Calculated properties

Hf2N4Zr3 in P-3m1 / r2SCAN, intrinsic part, bands filled at 300 K / collinear spin Hall conductivity from r2SCAN with spins parallel to the spin current 101 ħ/e S/cm / spin Hall conductivity σSH from the r2SCAN meta-GGA -206 ħ/e S/cm
InSb2Te4 in R-3m / r2SCAN, intrinsic part, bands filled at 300 K / collinear spin Hall conductivity from r2SCAN with spins parallel to the spin current 40 ħ/e S/cm / spin Hall conductivity σSH from the r2SCAN meta-GGA 90 ħ/e S/cm
Hf2Ge in P63/mmc / r2SCAN, intrinsic part, bands filled at 300 K (remark: two meshes differ by 27) / collinear spin Hall conductivity from r2SCAN with spins parallel to the spin current 43 ħ/e S/cm
SeTe3 in C2/m / r2SCAN, intrinsic part, bands filled at 300 K / collinear spin Hall conductivity from r2SCAN with spins parallel to the spin current 180 ħ/e S/cm / spin Hall conductivity σSH from the r2SCAN meta-GGA -23 ħ/e S/cm
Ba2Nb5O9 in P4/mmm / r2SCAN, intrinsic part, bands filled at 300 K / collinear spin Hall conductivity from r2SCAN with spins parallel to the spin current 14 ħ/e S/cm / spin Hall conductivity σSH from the r2SCAN meta-GGA -7 ħ/e S/cm
Ti2PbC in P63/mmc / r2SCAN, intrinsic part, bands filled at 300 K / collinear spin Hall conductivity from r2SCAN with spins parallel to the spin current 123 ħ/e S/cm / spin Hall conductivity σSH from the r2SCAN meta-GGA -149 ħ/e S/cm
AsNb in I41md / r2SCAN, intrinsic part, bands filled at 300 K / collinear spin Hall conductivity from r2SCAN with spins parallel to the spin current 30 ħ/e S/cm / spin Hall conductivity σSH from the r2SCAN meta-GGA -154 ħ/e S/cm
Ni4Sb3Se5 in R3 / r2SCAN, intrinsic part, bands filled at 300 K / collinear spin Hall conductivity from r2SCAN with spins parallel to the spin current 254 ħ/e S/cm / spin Hall conductivity σSH from the r2SCAN meta-GGA 188 ħ/e S/cm
Sn3Te4 in R-3m / r2SCAN, intrinsic part, bands filled at 300 K / collinear spin Hall conductivity from r2SCAN with spins parallel to the spin current 77 ħ/e S/cm / spin Hall conductivity σSH from the r2SCAN meta-GGA 65 ħ/e S/cm
NTc2 in P63/mmc / r2SCAN, intrinsic part, bands filled at 300 K / collinear spin Hall conductivity from r2SCAN with spins parallel to the spin current 86 ħ/e S/cm / spin Hall conductivity σSH from the r2SCAN meta-GGA -43 ħ/e S/cm
Si7Sr5 in P-62m / r2SCAN, intrinsic part, bands filled at 300 K / collinear spin Hall conductivity from r2SCAN with spins parallel to the spin current 13 ħ/e S/cm / spin Hall conductivity σSH from the r2SCAN meta-GGA 7 ħ/e S/cm
Ir3La3Si2 in Pnma / r2SCAN, intrinsic part, bands filled at 300 K / collinear spin Hall conductivity from r2SCAN with spins parallel to the spin current 328 ħ/e S/cm / spin Hall conductivity σSH from the r2SCAN meta-GGA 338 ħ/e S/cm
Ru5Ta in P-62m / r2SCAN, intrinsic part, bands filled at 300 K / collinear spin Hall conductivity from r2SCAN with spins parallel to the spin current 289 ħ/e S/cm / spin Hall conductivity σSH from the r2SCAN meta-GGA 289 ħ/e S/cm
NiRh2Te2 in Ibam / r2SCAN, intrinsic part, bands filled at 300 K / collinear spin Hall conductivity from r2SCAN with spins parallel to the spin current 187 ħ/e S/cm / spin Hall conductivity σSH from the r2SCAN meta-GGA 87 ħ/e S/cm
BiPd5Se2 in I4/mmm / r2SCAN, intrinsic part, bands filled at 300 K / collinear spin Hall conductivity from r2SCAN with spins parallel to the spin current 154 ħ/e S/cm / spin Hall conductivity σSH from the r2SCAN meta-GGA 74 ħ/e S/cm
A15 GeMo3 / r2SCAN, intrinsic part, bands filled at 300 K / collinear spin Hall conductivity from r2SCAN with spins parallel to the spin current 0 ħ/e S/cm / spin Hall conductivity σSH from the r2SCAN meta-GGA -255 ħ/e S/cm
Ag3Pt in Pmmm / r2SCAN, intrinsic part, bands filled at 300 K / collinear spin Hall conductivity from r2SCAN with spins parallel to the spin current 178 ħ/e S/cm / spin Hall conductivity σSH from the r2SCAN meta-GGA 435 ħ/e S/cm
As3Bi4Se in Pm / r2SCAN, intrinsic part, bands filled at 300 K / collinear spin Hall conductivity from r2SCAN with spins parallel to the spin current 143 ħ/e S/cm / spin Hall conductivity σSH from the r2SCAN meta-GGA 286 ħ/e S/cm
Li4Si4Th3 in Immm / r2SCAN, intrinsic part, bands filled at 300 K / collinear spin Hall conductivity from r2SCAN with spins parallel to the spin current 112 ħ/e S/cm / spin Hall conductivity σSH from the r2SCAN meta-GGA -77 ħ/e S/cm
AgSnTe2 in P4/mmm / r2SCAN, intrinsic part, bands filled at 300 K / collinear spin Hall conductivity from r2SCAN with spins parallel to the spin current 118 ħ/e S/cm / spin Hall conductivity σSH from the r2SCAN meta-GGA -12 ħ/e S/cm
Ge2NiPd in P21/m / r2SCAN, intrinsic part, bands filled at 300 K / collinear spin Hall conductivity from r2SCAN with spins parallel to the spin current 54 ħ/e S/cm / spin Hall conductivity σSH from the r2SCAN meta-GGA 96 ħ/e S/cm
La3Sn4 in Cmcm / r2SCAN, intrinsic part, bands filled at 300 K / collinear spin Hall conductivity from r2SCAN with spins parallel to the spin current 36 ħ/e S/cm / spin Hall conductivity σSH from the r2SCAN meta-GGA -65 ħ/e S/cm
NTaTi in P3m1 / r2SCAN, intrinsic part, bands filled at 300 K / collinear spin Hall conductivity from r2SCAN with spins parallel to the spin current 159 ħ/e S/cm / spin Hall conductivity σSH from the r2SCAN meta-GGA -412 ħ/e S/cm
Ca4Au5Ge3 in Cm / r2SCAN, intrinsic part, bands filled at 300 K / collinear spin Hall conductivity from r2SCAN with spins parallel to the spin current 124 ħ/e S/cm / spin Hall conductivity σSH from the r2SCAN meta-GGA 87 ħ/e S/cm
Se4Ta in P4/mcc / r2SCAN, intrinsic part, bands filled at 300 K / collinear spin Hall conductivity from r2SCAN with spins parallel to the spin current 57 ħ/e S/cm / spin Hall conductivity σSH from the r2SCAN meta-GGA 29 ħ/e S/cm
Ga9Ru5Y2 in I4/mmm / r2SCAN, intrinsic part, bands filled at 300 K / collinear spin Hall conductivity from r2SCAN with spins parallel to the spin current 11 ħ/e S/cm / spin Hall conductivity σSH from the r2SCAN meta-GGA 22 ħ/e S/cm
CdGe2Y2 in P4/mbm / r2SCAN, intrinsic part, bands filled at 300 K / collinear spin Hall conductivity from r2SCAN with spins parallel to the spin current 84 ħ/e S/cm / spin Hall conductivity σSH from the r2SCAN meta-GGA -6 ħ/e S/cm
PoSeY in Cmcm / r2SCAN, intrinsic part, bands filled at 300 K / collinear spin Hall conductivity from r2SCAN with spins parallel to the spin current 38 ħ/e S/cm / spin Hall conductivity σSH from the r2SCAN meta-GGA 38 ħ/e S/cm
NbTe5 in Cmcm / r2SCAN, intrinsic part, bands filled at 300 K / collinear spin Hall conductivity from r2SCAN with spins parallel to the spin current 127 ħ/e S/cm / spin Hall conductivity σSH from the r2SCAN meta-GGA 179 ħ/e S/cm
AlBe2Ir2 in P4/mbm / r2SCAN, intrinsic part, bands filled at 300 K / collinear spin Hall conductivity from r2SCAN with spins parallel to the spin current 834 ħ/e S/cm / spin Hall conductivity σSH from the r2SCAN meta-GGA 1116 ħ/e S/cm
B4Ta3Ti in Pmm2 / r2SCAN, intrinsic part, bands filled at 300 K / collinear spin Hall conductivity from r2SCAN with spins parallel to the spin current 239 ħ/e S/cm / spin Hall conductivity σSH from the r2SCAN meta-GGA -775 ħ/e S/cm
HfSe4Ta in C2/m / r2SCAN, intrinsic part, bands filled at 300 K / collinear spin Hall conductivity from r2SCAN with spins parallel to the spin current 76 ħ/e S/cm / spin Hall conductivity σSH from the r2SCAN meta-GGA -38 ħ/e S/cm